We ran ωB97M-V//ωB97X-D3(BJ) on an intermediate of the gas-phase ligand exchange Cu(P(CH3)3)Cp + AlCl3 → Cu(P(CH3)3)Cl + AlCpCl2 (S = 0, new bonds formed and old bonds not yet broken) (remark: not checked against measurements) and found that its H(298 K) − ΣH(free reactants, 298 K) is -137.1 kJ mol⁻¹. We ran ωB97M-V/SMD//B3LYP-D4 on OH⁻-induced Ge–Ge cleavage of GeH$_2$(GeH$_3$)-GeH$_3$ in water (cluster model for Ge) (no further explicit waters, etchant at 1 mol/L, associative path) (remark: this method missed its lab check; the change with temperature is unreliable; with so few waters the barrier may be far off; ωB97M-V's barriers for Ge and SiGe are far above those from measured etch rates) and found that its Gibbs free energy barrier at 80 °C (largest rise from the reactants or any preceding minimum) is 77.8 kJ mol⁻¹ and its per-bond log10 TST rate (rate in s⁻¹) for 1 M etchant at T = 80 °C is 1.4.